Relaxed structures from a DFT study of interstitial He at the Si core of the basal 30° Shockley partial in SiC (P63mc)

They can include metastable forms and reference structures, such as a clean host or a free molecule. Learned potentials proposed many of the starting structures, and made any amorphous part.

The defect in the perfect supercell (C448HeSi448), relaxed in r2SCAN:
897
Lattice="18.6574 -20.1532 -1.5388 18.6574 20.1532 1.5388 0 0 12.3107" pbc="T T T"
Si 17.769 -17.631 0.001
C 17.769 -15.737 0
Si 15.992 -15.114 0
Si 21.323 -15.115 0
C 15.992 -13.226 0
C 21.323 -13.226 0
Si 14.215 -12.595 0
Si 19.546 -12.595 0
Si 24.876 -12.596 0
C 14.215 -10.701 0
C 19.546 -10.701 0
C 24.876 -10.702 0
Si 10.662 -10.078 0
Si 15.992 -10.077 0
Si 21.322 -10.077 0
Si 26.652 -10.078 0
C 10.662 -8.189 0
C 15.992 -8.189 0
C 21.322 -8.189 0
C 26.652 -8.19 0
Si 7.109 -7.559 0
Si 12.439 -7.558 0
Si 17.769 -7.558 0
Si 23.099 -7.558 0
Si 28.429 -7.559 0
C 7.111 -5.664 0
C 12.439 -5.663 0
C 17.769 -5.663 0
C 23.099 -5.663 0
C 28.428 -5.664 0
Si 5.335 -5.04 0
Si 10.663 -5.04 0
Si 15.992 -5.039 0
Si 21.322 -5.04 0
Si 26.651 -5.04 0
Si 31.979 -5.042 0
C 5.333 -3.151 0
C 10.662 -3.151 0
C 15.992 -3.151 0
C 21.322 -3.151 0
C 26.652 -3.151 0
C 31.983 -3.15 0
Si 3.557 -2.52 0
Si 8.886 -2.52 0
Si 14.215 -2.52 0
Si 19.545 -2.52 0
Si 24.875 -2.52 0
Si 30.207 -2.52 0
C 3.555 -0.625 0
C 8.885 -0.625 0
C 14.215 -0.625 0
C 19.546 -0.625 0
C 24.876 -0.625 0
C 30.206 -0.624 0
C 35.538 -0.595 0
Si 0.007 0.009 0
Si 5.332 -0.001 0
Si 10.662 -0.002 0
Si 15.992 -0.002 0
Si 21.322 -0.002 0
Si 26.653 -0.001 0
Si 31.982 0.002 0
C 18.658 -18.263 1.539
Si 20.435 -17.633 1.539
C 15.103 -15.737 1.54
C 20.435 -15.738 1.539
Si 18.658 -15.114 1.539
C 13.326 -13.226 1.539
C 18.657 -13.226 1.539
C 23.988 -13.227 1.539
Si 16.881 -12.595 1.539
Si 22.211 -12.596 1.539
C 11.55 -10.701 1.539
C 16.88 -10.701 1.539
C 22.211 -10.701 1.539
Si 13.327 -10.077 1.539
Si 18.657 -10.077 1.539
Si 23.987 -10.078 1.539
C 7.997 -8.189 1.539
C 13.327 -8.189 1.539
C 18.657 -8.189 1.539
C 23.987 -8.189 1.539
C 29.316 -8.191 1.539
Si 9.774 -7.558 1.539
Si 15.104 -7.558 1.539
Si 20.434 -7.558 1.539
Si 25.764 -7.558 1.539
C 9.775 -5.663 1.539
C 15.104 -5.663 1.539
C 20.434 -5.663 1.539
C 25.763 -5.664 1.539
C 31.091 -5.665 1.541
Si 7.998 -5.04 1.539
Si 13.327 -5.04 1.539
Si 18.657 -5.04 1.539
Si 23.987 -5.04 1.539
Si 29.315 -5.04 1.54
C 7.998 -3.151 1.539
C 13.327 -3.151 1.539
C 18.657 -3.151 1.539
C 23.987 -3.151 1.539
C 29.317 -3.151 1.539
Si 6.221 -2.52 1.539
Si 11.55 -2.52 1.539
Si 16.88 -2.52 1.539
Si 22.21 -2.52 1.539
Si 27.54 -2.52 1.539
Si 32.87 -2.516 1.543
C 0.89 -0.62 1.54
C 6.22 -0.625 1.539
C 11.55 -0.625 1.539
C 16.88 -0.625 1.539
C 22.211 -0.625 1.539
C 27.541 -0.625 1.539
C 32.87 -0.62 1.539
Si 2.667 0 1.539
Si 7.997 -0.001 1.539
Si 13.327 -0.002 1.539
Si 18.657 -0.002 1.539
Si 23.988 -0.001 1.539
Si 29.318 -0.001 1.539
Si 34.646 0.009 1.545
C 2.667 1.889 1.539
C 7.996 1.887 1.539
C 13.327 1.887 1.539
C 18.657 1.887 1.539
C 23.988 1.887 1.539
C 29.318 1.888 1.539
C 34.648 1.895 1.541
Si 4.443 2.519 1.539
Si 9.773 2.518 1.539
Si 15.104 2.518 1.539
Si 20.434 2.518 1.539
Si 25.765 2.518 1.539
Si 31.095 2.52 1.539
C 4.443 4.414 1.539
C 9.773 4.413 1.539
C 15.103 4.412 1.539
C 20.434 4.412 1.539
C 25.765 4.413 1.539
C 31.095 4.415 1.539
Si 7.996 5.037 1.539
Si 13.326 5.036 1.539
Si 18.657 5.036 1.539
Si 23.988 5.036 1.539
Si 29.318 5.038 1.539
C 7.996 6.925 1.539
C 13.326 6.924 1.539
C 18.657 6.925 1.539
C 23.988 6.925 1.539
C 29.319 6.926 1.539
Si 11.549 7.555 1.539
Si 16.881 7.556 1.539
Si 22.212 7.555 1.539
Si 27.542 7.557 1.539
C 11.548 9.449 1.539
C 22.212 9.45 1.539
C 16.881 9.451 1.539
C 27.542 9.451 1.539
Si 13.324 10.072 1.539
Si 18.659 10.074 1.539
Si 23.989 10.074 1.539
C 13.322 11.958 1.539
C 18.66 11.964 1.539
C 23.99 11.963 1.539
Si 15.097 12.592 1.539
Si 20.442 12.585 1.539
C 15.089 14.48 1.539
C 20.464 14.48 1.539
Si 18.712 15.094 1.539
He 16.881 15.751 1.538
C 18.673 17.013 1.539
Si 16.881 17.693 1.539
Si 17.769 -17.633 3.078
C 17.769 -15.738 3.078
Si 15.992 -15.114 3.078
Si 21.323 -15.115 3.078
C 15.992 -13.226 3.078
C 21.323 -13.227 3.078
Si 14.215 -12.595 3.078
Si 19.546 -12.595 3.078
Si 24.876 -12.597 3.078
C 14.215 -10.701 3.078
C 19.546 -10.701 3.078
C 24.876 -10.702 3.078
Si 10.662 -10.078 3.078
Si 15.992 -10.077 3.078
Si 21.322 -10.077 3.078
Si 26.652 -10.078 3.078
C 10.662 -8.189 3.078
C 15.992 -8.189 3.078
C 21.322 -8.189 3.078
C 26.652 -8.19 3.078
Si 7.109 -7.559 3.078
Si 12.439 -7.558 3.078
Si 17.769 -7.558 3.078
Si 23.099 -7.558 3.078
Si 28.428 -7.559 3.078
C 7.111 -5.664 3.079
C 12.439 -5.663 3.078
C 17.769 -5.663 3.078
C 23.098 -5.663 3.078
C 28.427 -5.664 3.078
Si 5.335 -5.04 3.08
Si 10.663 -5.04 3.078
Si 15.992 -5.04 3.078
Si 21.322 -5.039 3.078
Si 26.651 -5.04 3.078
Si 31.972 -5.04 3.083
C 5.334 -3.151 3.079
C 10.662 -3.151 3.078
C 15.992 -3.151 3.078
C 21.322 -3.151 3.078
C 26.651 -3.151 3.078
C 31.979 -3.151 3.08
Si 3.557 -2.52 3.079
Si 8.886 -2.52 3.078
Si 14.216 -2.52 3.078
Si 19.545 -2.52 3.078
Si 24.875 -2.52 3.078
Si 30.204 -2.52 3.079
C 3.555 -0.625 3.078
C 8.885 -0.625 3.078
C 14.215 -0.625 3.078
C 19.546 -0.625 3.078
C 24.876 -0.625 3.078
C 30.206 -0.625 3.078
C 35.539 -0.62 3.079
Si 0.001 0.002 3.079
Si 5.332 -0.001 3.078
Si 10.662 -0.002 3.078
Si 15.992 -0.002 3.078
Si 21.322 -0.002 3.078
Si 26.653 -0.001 3.078
Si 31.982 0.001 3.078
C 5.331 1.888 3.078
C 10.662 1.887 3.078
C 15.992 1.887 3.078
C 21.323 1.887 3.078
C 26.653 1.887 3.078
C 31.983 1.889 3.078
Si 7.108 2.518 3.078
Si 12.438 2.518 3.078
Si 17.769 2.518 3.078
Si 23.099 2.518 3.078
Si 28.43 2.519 3.078
Si 33.76 2.523 3.079
C 7.108 4.413 3.078
C 12.438 4.412 3.078
C 17.769 4.412 3.078
C 23.1 4.413 3.078
C 28.43 4.413 3.078
Si 5.331 5.037 3.078
Si 10.661 5.036 3.078
Si 15.992 5.036 3.078
Si 21.323 5.036 3.078
Si 26.653 5.037 3.078
Si 31.983 5.039 3.078
C 10.661 6.924 3.078
C 15.992 6.925 3.078
C 21.323 6.924 3.078
C 26.654 6.926 3.078
Si 8.884 7.556 3.078
Si 14.215 7.555 3.078
Si 19.546 7.555 3.078
Si 24.877 7.556 3.078
Si 30.207 7.557 3.078
C 14.214 9.45 3.078
C 19.547 9.45 3.078
C 8.883 9.451 3.078
C 24.877 9.451 3.078
Si 10.66 10.074 3.078
Si 15.992 10.074 3.078
Si 21.324 10.072 3.079
Si 26.654 10.075 3.078
C 15.991 11.963 3.079
C 21.326 11.96 3.08
Si 12.436 12.593 3.078
Si 17.772 12.592 3.083
Si 23.103 12.594 3.079
C 17.776 14.479 3.09
C 23.107 14.489 3.08
Si 15.965 15.094 3.123
Si 21.334 15.114 3.084
C 15.984 17.013 3.09
C 21.328 17.002 3.08
Si 19.551 17.637 3.078
C 18.657 -18.265 4.617
Si 20.434 -17.634 4.617
C 15.103 -15.738 4.617
C 20.434 -15.739 4.616
Si 18.657 -15.115 4.617
C 13.327 -13.226 4.617
C 18.657 -13.226 4.617
C 23.988 -13.227 4.616
Si 16.881 -12.595 4.617
Si 22.211 -12.596 4.616
C 11.55 -10.701 4.617
C 16.881 -10.701 4.617
C 22.211 -10.701 4.616
Si 13.327 -10.077 4.617
Si 18.657 -10.077 4.617
Si 23.987 -10.078 4.617
C 7.998 -8.19 4.617
C 13.327 -8.189 4.617
C 18.657 -8.189 4.617
C 23.987 -8.189 4.617
C 29.316 -8.19 4.617
Si 9.774 -7.558 4.617
Si 15.104 -7.558 4.617
Si 20.434 -7.558 4.617
Si 25.763 -7.558 4.617
C 9.775 -5.663 4.617
C 15.104 -5.663 4.617
C 20.434 -5.663 4.617
C 25.762 -5.664 4.617
C 31.088 -5.665 4.62
Si 7.999 -5.04 4.617
Si 13.327 -5.04 4.617
Si 18.657 -5.04 4.617
Si 23.986 -5.04 4.617
Si 29.313 -5.04 4.618
C 7.998 -3.151 4.617
C 13.327 -3.151 4.617
C 18.657 -3.151 4.617
C 23.987 -3.151 4.616
C 29.315 -3.151 4.617
Si 6.221 -2.52 4.617
Si 11.551 -2.52 4.617
Si 16.88 -2.52 4.617
Si 22.21 -2.52 4.616
Si 27.539 -2.52 4.617
Si 32.871 -2.52 4.617
C 0.889 -0.624 4.617
C 6.22 -0.625 4.617
C 11.55 -0.625 4.617
C 16.88 -0.625 4.617
C 22.211 -0.625 4.617
C 27.541 -0.625 4.617
C 32.872 -0.624 4.617
Si 2.666 -0.001 4.617
Si 7.997 -0.001 4.617
Si 13.327 -0.002 4.617
Si 18.657 -0.002 4.617
Si 23.987 -0.001 4.617
Si 29.317 -0.001 4.617
Si 34.649 0.001 4.617
C 2.666 1.888 4.617
C 7.996 1.887 4.617
C 13.327 1.887 4.617
C 18.657 1.887 4.617
C 23.988 1.887 4.617
C 29.318 1.888 4.617
C 34.649 1.89 4.617
Si 4.443 2.519 4.617
Si 9.773 2.518 4.617
Si 15.104 2.518 4.617
Si 20.434 2.518 4.617
Si 25.765 2.518 4.617
Si 31.095 2.52 4.617
C 4.442 4.413 4.617
C 9.773 4.413 4.617
C 15.103 4.412 4.617
C 20.434 4.412 4.617
C 25.765 4.413 4.617
C 31.095 4.414 4.617
Si 7.996 5.037 4.617
Si 13.326 5.036 4.617
Si 18.657 5.036 4.617
Si 23.988 5.036 4.617
Si 29.318 5.037 4.617
C 7.996 6.925 4.617
C 13.326 6.924 4.617
C 18.658 6.924 4.617
C 23.989 6.925 4.617
C 29.319 6.926 4.617
Si 11.549 7.555 4.617
Si 16.881 7.555 4.617
Si 22.212 7.555 4.617
Si 27.542 7.557 4.617
C 11.548 9.45 4.617
C 16.881 9.449 4.617
C 22.213 9.45 4.617
C 27.542 9.451 4.617
Si 13.325 10.072 4.617
Si 18.659 10.072 4.618
Si 23.989 10.074 4.617
C 13.323 11.96 4.618
C 18.66 11.958 4.62
C 23.99 11.963 4.617
Si 15.1 12.585 4.622
Si 20.436 12.593 4.618
C 15.088 14.479 4.639
C 20.439 14.488 4.618
Si 18.66 15.111 4.619
C 18.658 17.003 4.616
Si 16.878 17.637 4.62
Si 17.769 -17.633 6.155
C 17.769 -15.738 6.155
Si 15.992 -15.114 6.155
Si 21.323 -15.115 6.155
C 15.992 -13.226 6.155
C 21.323 -13.227 6.155
Si 14.215 -12.595 6.155
Si 19.546 -12.595 6.155
Si 24.876 -12.597 6.155
C 14.215 -10.701 6.155
C 19.546 -10.701 6.155
C 24.876 -10.702 6.155
Si 10.662 -10.078 6.155
Si 15.992 -10.077 6.155
Si 21.322 -10.077 6.155
Si 26.652 -10.079 6.155
C 10.662 -8.189 6.155
C 15.992 -8.189 6.155
C 21.322 -8.189 6.155
C 26.651 -8.19 6.155
Si 7.109 -7.558 6.155
Si 12.439 -7.558 6.155
Si 17.769 -7.558 6.155
Si 23.099 -7.558 6.155
Si 28.427 -7.559 6.155
C 7.11 -5.664 6.155
C 12.439 -5.663 6.155
C 17.769 -5.663 6.155
C 23.098 -5.663 6.155
C 28.425 -5.664 6.155
Si 5.333 -5.04 6.155
Si 10.663 -5.04 6.155
Si 15.992 -5.04 6.155
Si 21.322 -5.04 6.155
Si 26.65 -5.04 6.155
Si 31.98 -5.04 6.156
C 5.332 -3.151 6.155
C 10.663 -3.151 6.155
C 15.992 -3.151 6.155
C 21.322 -3.151 6.155
C 26.651 -3.151 6.155
C 31.982 -3.151 6.155
Si 3.555 -2.52 6.155
Si 8.886 -2.52 6.155
Si 14.216 -2.52 6.155
Si 19.545 -2.52 6.155
Si 24.875 -2.52 6.155
Si 30.205 -2.52 6.155
C 3.555 -0.625 6.155
C 8.885 -0.625 6.155
C 14.215 -0.625 6.155
C 19.546 -0.625 6.155
C 24.875 -0.625 6.155
C 30.206 -0.625 6.155
C 35.538 -0.624 6.155
Si 0.001 -0.001 6.155
Si 5.332 -0.001 6.155
Si 10.662 -0.002 6.155
Si 15.992 -0.002 6.155
Si 21.322 -0.002 6.155
Si 26.652 -0.001 6.155
Si 31.983 -0.001 6.155
C 5.331 1.888 6.155
C 10.662 1.887 6.155
C 15.992 1.887 6.155
C 21.323 1.887 6.155
C 26.653 1.887 6.155
C 31.983 1.888 6.155
Si 7.108 2.518 6.155
Si 12.438 2.518 6.155
Si 17.769 2.518 6.155
Si 23.099 2.518 6.155
Si 28.43 2.519 6.155
Si 33.76 2.52 6.155
C 7.107 4.413 6.155
C 12.438 4.412 6.155
C 17.769 4.412 6.155
C 23.1 4.412 6.155
C 28.43 4.413 6.155
Si 5.331 5.037 6.155
Si 10.661 5.036 6.155
Si 15.992 5.036 6.155
Si 21.323 5.036 6.155
Si 26.653 5.037 6.155
Si 31.984 5.038 6.155
C 10.661 6.925 6.156
C 15.992 6.924 6.155
C 21.323 6.924 6.155
C 26.654 6.925 6.155
Si 8.884 7.556 6.155
Si 14.215 7.555 6.156
Si 19.547 7.554 6.156
Si 24.877 7.556 6.155
Si 30.207 7.557 6.155
C 14.215 9.449 6.156
C 19.547 9.448 6.156
C 8.883 9.451 6.156
C 24.878 9.451 6.155
Si 10.66 10.074 6.155
Si 15.993 10.071 6.156
Si 21.324 10.073 6.156
Si 26.654 10.075 6.155
C 15.993 11.96 6.157
C 21.325 11.962 6.156
Si 12.435 12.593 6.156
Si 17.77 12.592 6.156
Si 23.101 12.594 6.156
C 17.768 14.488 6.157
C 23.102 14.489 6.156
Si 15.992 15.113 6.164
Si 21.326 15.113 6.156
C 15.991 17.002 6.158
C 21.324 17.002 6.156
Si 19.546 17.633 6.155
C 18.658 -18.263 7.694
Si 20.435 -17.633 7.694
C 15.103 -15.737 7.694
C 20.435 -15.738 7.694
Si 18.658 -15.114 7.694
C 13.326 -13.226 7.694
C 18.657 -13.226 7.694
C 23.988 -13.227 7.694
Si 16.881 -12.595 7.694
Si 22.211 -12.596 7.694
C 11.55 -10.701 7.694
C 16.88 -10.701 7.694
C 22.211 -10.701 7.694
Si 13.327 -10.077 7.694
Si 18.657 -10.077 7.694
Si 23.987 -10.078 7.694
C 7.998 -8.19 7.694
C 13.327 -8.189 7.694
C 18.657 -8.189 7.694
C 23.987 -8.189 7.694
C 29.316 -8.19 7.694
Si 9.774 -7.558 7.694
Si 15.104 -7.558 7.694
Si 20.434 -7.558 7.694
Si 25.763 -7.558 7.694
C 9.775 -5.663 7.694
C 15.104 -5.663 7.694
C 20.434 -5.663 7.694
C 25.762 -5.664 7.694
C 31.088 -5.665 7.692
Si 7.999 -5.04 7.694
Si 13.327 -5.04 7.694
Si 18.657 -5.04 7.694
Si 23.986 -5.04 7.694
Si 29.313 -5.04 7.693
C 7.998 -3.151 7.694
C 13.327 -3.151 7.694
C 18.657 -3.151 7.694
C 23.987 -3.151 7.694
C 29.315 -3.151 7.694
Si 6.221 -2.52 7.694
Si 11.551 -2.52 7.694
Si 16.88 -2.52 7.694
Si 22.21 -2.52 7.694
Si 27.539 -2.52 7.694
Si 32.871 -2.52 7.694
C 0.889 -0.624 7.694
C 6.22 -0.625 7.694
C 11.55 -0.625 7.694
C 16.88 -0.625 7.694
C 22.211 -0.625 7.694
C 27.541 -0.625 7.694
C 32.872 -0.624 7.694
Si 2.666 -0.001 7.694
Si 7.997 -0.001 7.694
Si 13.327 -0.002 7.694
Si 18.657 -0.002 7.694
Si 23.987 -0.002 7.694
Si 29.317 -0.001 7.694
Si 34.649 0.001 7.693
C 2.666 1.888 7.694
C 7.996 1.887 7.694
C 13.327 1.887 7.694
C 18.657 1.887 7.694
C 23.988 1.887 7.694
C 29.318 1.888 7.694
C 34.649 1.89 7.694
Si 4.443 2.519 7.694
Si 9.773 2.518 7.694
Si 15.104 2.518 7.694
Si 20.434 2.518 7.694
Si 25.765 2.518 7.694
Si 31.095 2.52 7.694
C 4.442 4.413 7.694
C 9.773 4.413 7.694
C 15.103 4.412 7.694
C 20.434 4.412 7.694
C 25.765 4.413 7.694
C 31.095 4.414 7.694
Si 7.996 5.037 7.694
Si 13.326 5.036 7.694
Si 18.657 5.035 7.694
Si 23.988 5.036 7.694
Si 29.318 5.037 7.694
C 7.995 6.925 7.694
C 13.326 6.924 7.694
C 18.658 6.923 7.694
C 23.989 6.925 7.694
C 29.319 6.926 7.694
Si 11.549 7.556 7.694
Si 16.881 7.554 7.694
Si 22.212 7.555 7.694
Si 27.542 7.557 7.694
C 16.882 9.448 7.694
C 22.213 9.45 7.694
C 11.549 9.45 7.694
C 27.543 9.451 7.694
Si 13.326 10.073 7.694
Si 18.659 10.072 7.694
Si 23.989 10.074 7.694
C 13.325 11.963 7.694
C 18.659 11.961 7.694
C 23.99 11.963 7.694
Si 15.103 12.592 7.694
Si 20.435 12.594 7.694
C 15.1 14.488 7.694
C 20.436 14.489 7.694
Si 18.658 15.113 7.694
C 18.658 17.003 7.694
Si 16.881 17.634 7.694
Si 17.769 -17.631 9.232
C 17.769 -15.737 9.233
Si 15.992 -15.114 9.233
Si 21.323 -15.115 9.233
C 15.992 -13.226 9.233
C 21.323 -13.226 9.233
Si 14.215 -12.595 9.233
Si 19.546 -12.595 9.233
Si 24.876 -12.596 9.233
C 14.215 -10.701 9.233
C 19.546 -10.701 9.233
C 24.876 -10.702 9.233
Si 10.662 -10.078 9.233
Si 15.992 -10.077 9.233
Si 21.322 -10.077 9.233
Si 26.652 -10.079 9.233
C 10.662 -8.189 9.233
C 15.992 -8.189 9.233
C 21.322 -8.189 9.233
C 26.652 -8.19 9.233
Si 7.109 -7.559 9.233
Si 12.439 -7.558 9.233
Si 17.769 -7.558 9.233
Si 23.099 -7.558 9.233
Si 28.428 -7.559 9.233
C 7.111 -5.664 9.232
C 12.439 -5.663 9.233
C 17.769 -5.663 9.233
C 23.098 -5.663 9.233
C 28.427 -5.664 9.233
Si 5.336 -5.04 9.231
Si 10.663 -5.04 9.233
Si 15.992 -5.04 9.233
Si 21.322 -5.04 9.233
Si 26.651 -5.04 9.233
Si 31.972 -5.04 9.228
C 5.334 -3.151 9.232
C 10.662 -3.151 9.233
C 15.992 -3.151 9.233
C 21.322 -3.151 9.233
C 26.651 -3.151 9.233
C 31.979 -3.151 9.231
Si 3.557 -2.52 9.232
Si 8.886 -2.52 9.233
Si 14.216 -2.52 9.233
Si 19.545 -2.52 9.233
Si 24.875 -2.52 9.233
Si 30.204 -2.52 9.232
C 3.555 -0.625 9.233
C 8.885 -0.625 9.233
C 14.215 -0.625 9.233
C 19.546 -0.625 9.233
C 24.876 -0.625 9.233
C 30.206 -0.625 9.233
C 35.539 -0.62 9.232
Si 0.001 0.002 9.232
Si 5.332 -0.001 9.233
Si 10.662 -0.002 9.233
Si 15.992 -0.002 9.233
Si 21.322 -0.002 9.233
Si 26.652 -0.001 9.233
Si 31.982 0.001 9.232
C 5.331 1.888 9.233
C 10.662 1.887 9.233
C 15.992 1.887 9.233
C 21.323 1.887 9.233
C 26.653 1.887 9.233
C 31.983 1.89 9.232
Si 7.108 2.518 9.233
Si 12.438 2.518 9.233
Si 17.769 2.518 9.233
Si 23.099 2.518 9.233
Si 28.43 2.519 9.233
Si 33.76 2.523 9.232
C 7.108 4.413 9.233
C 12.438 4.412 9.233
C 17.769 4.412 9.233
C 23.1 4.412 9.233
C 28.43 4.413 9.233
Si 5.331 5.037 9.233
Si 10.661 5.036 9.233
Si 15.992 5.036 9.233
Si 21.323 5.036 9.233
Si 26.653 5.037 9.233
Si 31.983 5.039 9.233
C 10.661 6.925 9.233
C 15.992 6.924 9.233
C 21.323 6.924 9.233
C 26.654 6.925 9.233
Si 8.884 7.556 9.233
Si 14.215 7.555 9.233
Si 19.547 7.554 9.233
Si 24.877 7.556 9.233
Si 30.207 7.557 9.233
C 14.215 9.449 9.233
C 19.548 9.448 9.232
C 8.883 9.451 9.233
C 24.878 9.451 9.233
Si 10.66 10.074 9.233
Si 15.993 10.071 9.232
Si 21.324 10.073 9.233
Si 26.654 10.075 9.233
C 15.992 11.96 9.231
C 21.325 11.962 9.232
Si 12.435 12.593 9.232
Si 17.77 12.592 9.233
Si 23.101 12.594 9.233
C 17.768 14.488 9.231
C 23.103 14.489 9.232
Si 15.992 15.114 9.225
Si 21.326 15.113 9.232
C 15.991 17.002 9.23
C 21.324 17.002 9.233
Si 19.546 17.633 9.234
C 15.088 14.479 10.749
C 18.66 -18.259 10.772
Si 20.437 -17.631 10.772
C 15.103 -15.737 10.772
C 20.435 -15.737 10.772
Si 18.658 -15.114 10.772
C 13.326 -13.226 10.772
C 18.657 -13.226 10.772
C 23.988 -13.227 10.772
Si 16.88 -12.595 10.772
Si 22.211 -12.596 10.772
C 11.55 -10.701 10.772
C 16.88 -10.701 10.772
C 22.211 -10.701 10.772
Si 13.327 -10.077 10.772
Si 18.657 -10.077 10.772
Si 23.987 -10.078 10.772
C 7.997 -8.189 10.772
C 13.327 -8.189 10.772
C 18.657 -8.189 10.772
C 23.987 -8.189 10.772
C 29.316 -8.191 10.772
Si 9.774 -7.558 10.772
Si 15.104 -7.558 10.772
Si 20.434 -7.558 10.772
Si 25.764 -7.558 10.772
C 9.775 -5.663 10.772
C 15.104 -5.663 10.772
C 20.434 -5.663 10.772
C 25.763 -5.664 10.772
C 31.091 -5.665 10.77
Si 7.998 -5.04 10.772
Si 13.327 -5.04 10.772
Si 18.657 -5.04 10.772
Si 23.987 -5.04 10.772
Si 29.315 -5.04 10.771
C 7.998 -3.151 10.772
C 13.327 -3.151 10.772
C 18.657 -3.151 10.772
C 23.987 -3.151 10.772
C 29.317 -3.151 10.772
Si 6.221 -2.52 10.771
Si 11.55 -2.52 10.772
Si 16.88 -2.52 10.772
Si 22.21 -2.52 10.772
Si 27.54 -2.52 10.772
Si 32.87 -2.516 10.768
C 0.89 -0.62 10.77
C 6.22 -0.625 10.772
C 11.55 -0.625 10.772
C 16.88 -0.625 10.772
C 22.211 -0.625 10.772
C 27.541 -0.625 10.772
C 32.87 -0.62 10.772
Si 2.667 0.001 10.771
Si 7.997 -0.001 10.772
Si 13.327 -0.002 10.772
Si 18.657 -0.002 10.772
Si 23.988 -0.002 10.772
Si 29.318 -0.001 10.772
Si 34.646 0.009 10.766
C 2.667 1.889 10.772
C 7.996 1.887 10.772
C 13.327 1.887 10.772
C 18.657 1.887 10.772
C 23.988 1.887 10.772
C 29.318 1.888 10.772
C 34.648 1.895 10.77
Si 4.443 2.519 10.772
Si 9.773 2.518 10.772
Si 15.104 2.518 10.772
Si 20.434 2.518 10.772
Si 25.765 2.518 10.772
Si 31.095 2.52 10.772
C 4.443 4.414 10.772
C 9.773 4.413 10.772
C 15.103 4.412 10.772
C 20.434 4.412 10.772
C 25.765 4.413 10.772
C 31.095 4.415 10.772
Si 7.996 5.037 10.772
Si 13.326 5.036 10.772
Si 18.657 5.036 10.772
Si 23.988 5.036 10.772
Si 29.318 5.038 10.772
C 7.995 6.925 10.772
C 13.326 6.924 10.772
C 18.658 6.924 10.772
C 23.989 6.925 10.772
C 29.319 6.926 10.772
Si 11.549 7.555 10.772
Si 16.881 7.555 10.772
Si 22.212 7.555 10.772
Si 27.542 7.557 10.772
C 11.548 9.45 10.772
C 16.881 9.449 10.772
C 22.213 9.45 10.771
C 27.542 9.451 10.772
Si 13.325 10.072 10.772
Si 18.659 10.072 10.77
Si 23.989 10.074 10.771
C 13.323 11.96 10.771
C 18.66 11.957 10.769
C 23.99 11.963 10.771
Si 15.1 12.585 10.767
Si 20.436 12.593 10.771
C 20.439 14.489 10.771
Si 18.66 15.111 10.77
C 18.658 17.003 10.772
Si 16.878 17.637 10.769
C 5.331 1.888 12.311
C 10.662 1.887 12.311
C 15.992 1.887 12.311
C 21.323 1.887 12.311
C 26.653 1.887 12.311
C 31.983 1.89 12.311
Si 7.108 2.518 12.311
Si 12.438 2.518 12.311
Si 17.769 2.518 12.311
Si 23.099 2.518 12.311
Si 28.43 2.519 12.311
Si 33.76 2.523 12.311
C 7.108 4.413 12.311
C 12.438 4.412 12.311
C 17.769 4.412 12.311
C 23.1 4.412 12.311
C 28.43 4.414 12.311
Si 5.331 5.037 12.311
Si 10.661 5.036 12.311
Si 15.992 5.036 12.311
Si 21.323 5.036 12.311
Si 26.653 5.037 12.311
Si 31.983 5.039 12.311
C 10.661 6.924 12.311
C 15.992 6.925 12.311
C 21.323 6.924 12.311
C 26.654 6.926 12.311
Si 8.884 7.556 12.311
Si 14.215 7.555 12.311
Si 19.546 7.555 12.311
Si 24.877 7.556 12.311
Si 30.207 7.557 12.311
C 14.214 9.45 12.311
C 19.547 9.45 12.31
C 8.883 9.451 12.311
C 24.877 9.451 12.311
Si 10.66 10.074 12.311
Si 15.992 10.074 12.31
Si 21.324 10.072 12.31
Si 26.654 10.075 12.311
C 15.991 11.963 12.309
C 21.326 11.96 12.309
Si 12.436 12.593 12.311
Si 17.773 12.592 12.306
Si 23.103 12.594 12.31
C 17.776 14.479 12.299
C 23.107 14.489 12.309
Si 15.965 15.094 12.265
Si 21.334 15.114 12.305
C 15.984 17.013 12.298
C 21.328 17.002 12.309
Si 19.551 17.637 12.311
